DFT results

With PBEsol, we obtain for the band of the Ge-B stretch of BH2 bonded to Ge and Si (mixed with the Si-B stretch of BH2 bonded to Ge and Si; motion of the slab's own bonds; one mode per cell) at the reacting site after the step B2H6(g) → BH3* + BH3(g) (at the two atoms of one dimer (bare Si and bare Ge)) on (001) face of silicon (2×1 structure, rest of the surface covered with H) (slab model with a cell area of 2.4 nm²) (remark: the product may have lower forms) an average length of the bonds undergoing the stretching vibration of 2.110 Å.
Calculations on the band of the Hf-O stretch of OH bonded to Hf (mixed with the Hf-O stretch of O bonded to two Hf; skeletal bend at Hf bonded to five O; one mode per cell) at the reacting site after the step Hf-O-H* + HfCl4 → Hf-O-HfCl3* + HCl (earlier: HfCl4 binds at O-H and loses Cl as HCl, then H2O replaces the grafted group's Cl with OH, releasing HCl (three times)) on α-cristobalite SiO2(101) with 4.9 single silanols per nm² (1.6 nm² cell) with rev-vdW-DF2 (remark: the product may have lower forms) yield an average length of the bonds undergoing the stretching vibration of 1.971 Å.